methylated amorphous SiO₂ as a model for SiOCH, with 2.8 Si–CH₃ nm⁻² and 1.4 OH nm⁻², reaction Mo(CO)6 → Mo(CO)5* + CO, 1.45 nm² cell, gas at 10 Pa; transition-state theory on rev-vdW-DF2//r²SCAN+rVV10 (remark: this method missed its lab check on sticking probabilities; one patch of a glass that a learned potential made; the slab may have a lower form); Arrhenius activation energy of the surface reaction starting from the adsorbed state at 250 °C: 1.34 eV; log10 of the forward rate constant from the adsorbed state (s⁻¹) at 250 °C: 0.7; base-10 logarithm of the reverse rate coefficient in s⁻¹ at 250 °C: 10.4; log10 of the reaction probability per surface collision at 250 °C: -12.5
a-Si₃N₄ with 4.3 NH₂/nm² and 4.3 NH/nm², reaction [C4H11O3Si]* + Ru(tmm)(CO)3 → [C4H11O3Si]Ru(tmm)(CO)2* + CO (Ru(tmm)(CO)3 = tricarbonyl(trimethylenemethane)ruthenium) at a full inhibitor layer of butyltrihydroxysilane (bound by Si(nBu)(OH)3 + NH2* → SiC4H11O3* + NH3; 3.4 per nm²), 1.16 nm² cell, gas at 10 Pa; transition-state theory on rev-vdW-DF2//r²SCAN+rVV10 (remark: not checked against measurements; its edge-sharing tetrahedra may be unusually reactive; one patch of a glass that a learned potential made; the slab has a lower form; with estimated vibrations); Arrhenius activation energy of the surface reaction starting from the adsorbed state at 250 °C: 2.13 eV; log10 of the forward rate constant from the adsorbed state (s⁻¹) at 250 °C: -7.1; base-10 logarithm of the reverse rate coefficient in s⁻¹ at 250 °C: 10.2; log10 of the reaction probability per surface collision at 250 °C: -21.2